First-principles data

crystal & space group & theory & calculated direct band gap [eV] \\
\hline
double perovskite Ba2LuRuO6 & - & PBE & 0.42 \\
LiIrTe2 & P-3m1 & r2SCAN & 0.70 \\